[HISS] α-quartz SiO2, lithium–carbon defect pair (Li_i–C_O), net spin 1 μB at charge +2 and 2 μB at charge +1, in a metastable form at charge +2 (remark: one charge is never the lowest (negative U); it has rearranged away from the named sites; the pair isn't bound at some charges; such values missed their lab check): vertical emission energy if radiative (electron capture at charge +2) = 6.46 eV, vertical photoionization energy (hole release from charge +2) = 2.51 eV
[DD-r2SCAN] c-Si, tellurium–tin defect pair (TeSi–SnSi), net spin 0 μB at charge +2 and 1 μB at charge +1 (remark: such values missed their lab check): vertical emission energy if radiative (electron capture at charge +2) = 0.41 eV, vertical photoionization energy (electron release from charge +1) = 0.48 eV, vertical emission energy if radiative (hole capture at charge +1) = 0.66 eV, vertical photoionization energy (hole release from charge +2) = 0.74 eV